Compound & Symmetry & System & Functional & Remark & Result \\
\hline
(112̄0)-oriented CdZn₂Te₃ surface & P3m1, no. 156 & 4.3 Å film & SevenNet-0 (machine-learned potential) & - & γ_surf 0.13 J m⁻² \\
Al₃InGa₂As₆ & P1, no. 1 & - & MACE-MPA-0 (machine-learned potential) & - & ΔEf -0.39 eV per atom \\
(112̄0)-oriented NiAg surface & P6̄m2, no. 187 & 6.7 Å film & DFT (PBEsol) & - & spin polarisation in the vicinity of the Fermi level -65.66 % \\
KAgSb2S4 & C2 & (100) surface, 10.2 Å film & r2SCANh & - & CBM depth below vacuum 3.24 eV \\
AlB2-type VB2 & P6/mmm & neutral V vacancy, 24-atom cell, B-rich & SCAN & doubtful: it includes the strain energy of another functional's geometry & energy of formation 0.27 eV \\
ordered As₂S₁.₅Se₁.₅ & Cm, no. 8 & nanosheet, 2 layers & PBE0@PBE & doubtful & valence band maximum below the vacuum level 5.74 eV \\
Sc₃In₂GaN₆ & R3, no. 146 & - & r2SCAN+D3(BJ) & - & bulk modulus B0 147 GPa \\
TiSiO4 & Cmmm & (100) surface, 15.6 Å film & HSE03 & - & CBM depth below vacuum 6.26 eV \\
CoAuSi₂ & Pmn2₁, no. 31 & - & vdW-DF-cx & - & D(E) averaged from about 0.2 eV below to about 0.2 eV above EF 0.353 states/eV per atom \\
Mo4TeS3Se4 & - & sheet & Stillinger-Weber (force field) & - & mixing enthalpy ΔH_mix with respect to MoSSe and MoTeSe in the same 2D structure 15.23 meV/atom \\
BiSb3Se2Te4 & Cm & neutral Se-on-Sb antisite (site 3 of 3), 30-atom cell & PBE+D3(BJ) & - & average outward movement of the atoms coordinating the defect site -0.030 Å; largest displacement of a host atom 0.187 Å \\
BN & P-6m2 & neutral N interstitial, 48-atom cell & rev-vdW-DF2 & - & total magnetic moment per cell 1 Bohr magnetons; largest local magnetic moment (spin contribution) 0.135 Bohr magnetons \\
La₄N₂S₃ & Pnnm, no. 58 & - & PET-OMat-S (machine-learned potential) & - & ΔEf -1.98 eV per atom \\
HfTi₂N₃ & P3̄m1, no. 164 & - & DFT-LDA & - & D(E) averaged from about 0.4 eV below to about 0.4 eV above EF 0.365 states/eV per atom \\
Ba2TiNbO6 & P4/mmm & Cl substituting for O (next to 1 Nb and 1 Ti), 8.33% Cl & RPBE & - & D(E) averaged from about 0.4 eV below to about 0.4 eV above EF 0.285 states/eV per atom \\
(112̄0)-oriented gamma-molybdenum monocarbide surface & P6̄m2, no. 187 & 8.7 Å film & DFT (PBE) & doubtful: it includes the strain energy of another functional's geometry & γ_surf 3.36 J m⁻² \\